Simulation summary

the RPA on a reaction (on r2SCAN's orbitals, with some energies from r2SCAN+rVV10) run on Y2O2(O2) (C2/m), reaction: release_O2 (remark: with the correction of another form of a product) finished: energy required to liberate one O2 molecule at the RPA level = 0.03 eV per molecule